{"compound": "Ni at the Σ7 (321)[-111] STGB of bcc Mo", "system": "substituting for Mo 2.0 Å from the boundary plane, one solute atom per 0.93 nm²", "method": "DFT (r2SCAN)", "remark": "this method missed its lab check", "energy change on moving the solute from a substitutional site in bulk Mo to the segregation site [eV]": -0.56}